| Compound | Symmetry | System | Functional | Result |
|---|---|---|---|---|
| FePtNi10 | C2/m | - | HSE06 | density of states N(E) averaged over approximately E_F ± 0.4 eV 0.213 states/eV per atom; spin polarisation near the Fermi level -1.50 %; max. atomic spin moment m_s 3.474 μB |
| Mg6Ga2N | Fm-3m | - | PBEsol | atomic volume 17.5 Å^3/atom |
| CoSbS4 | C2/m | on the lattice of CoAsS4 | LMBJ | calculated energy band gap 0.85 eV |
| ScSiTe3 | P-31m | - | rVV10 | electron effective mass 0.52 m0 |
| Ce2O2S | P-3m1 | - | PBEsol | lowest optical phonon frequency at Γ (imaginary shown as negative) 110.4 cm^-1 |
| Ca2Co3Au | R-3m | - | HISS | density of states N(E) averaged over approximately E_F ± 0.2 eV 0.277 states/eV per atom; spin polarisation near the Fermi level 6.69 %; max. atomic spin moment m_s 1.928 μB |
| orthorhombic SiSe2 | - | at a pressure of 0.5 GPa | r²SCAN+D3(BJ) | lowest optical phonon frequency at Γ (imaginary shown as negative) 58.23 cm^-1; average lattice thermal conductivity at 300 K 6.095 W/(m K); Tr(κ_L)/3 at 300 K with zero isotopic mass variance 6.383 W/(m K) |
| Ga3Sn | Pm-3m | - | PET-OMat-S (machine-learned potential) | atomic volume 21.6 Å^3/atom |